Within r²SCAN, GaLaSe₂ in Pm is found to have a formation energy of -1.60 eV/atom.
Within r²SCAN, Cu₂LaSi₂ in I4/mmm is found to have a formation energy of -0.62 eV/atom.
Cu₆Li in R-3 was studied in r²SCAN, where its formation energy equals -0.01 eV/atom.
Th₂SbN₂ in I4/mmm was studied in r²SCAN+rVV10, where its formation energy equals -1.77 eV/atom.
Within r²SCAN, PdZnF₆ in R-3 is found to have a formation energy of -1.90 eV/atom.
Within r²SCAN+rVV10, K3BiAs6Se12 in P-3 is found to have a formation energy of -0.50 eV/atom.
Within r²SCAN, V2B in I4/m is found to have a formation energy of -0.61 eV/atom.
Mn₅MgO₈ in I-4m2 was studied in r²SCAN+rVV10, where its formation energy equals -2.26 eV/atom.
Co2ZnGe in Fm-3m was studied in r²SCAN, where its formation energy equals -0.03 eV/atom.
RuLa₂Ba in R-3m was studied in r²SCAN, where its formation energy equals -0.15 eV/atom.
GeSbTe₃ in R-3 was studied in vdW-DF-cx, where its formation energy equals -0.07 eV/atom.
Hf₂ScN₂ in Immm was studied in r²SCAN, where its formation energy equals -1.59 eV/atom.
Zn₄TeSe₂S in I-42m was studied in r²SCAN+rVV10, where its formation energy equals -0.77 eV/atom.
CuPdHf₄ in Cmmm was studied in r²SCAN, where its formation energy equals -0.33 eV/atom.
SnAg₇ in Fm-3m was studied in r²SCAN+rVV10, where its formation energy equals 0.00 eV/atom.
GaNbCo₂ in F-43m was studied in r²SCAN, where its formation energy equals -0.05 eV/atom.